First-principles data

Ga3As2Sb (space group P3m1), point defect Si_Sb (site 2 of 2), 1 in 6 / PET-MAD-S 1.6 (machine-learned potential) / substitutional energy: 0.50 eV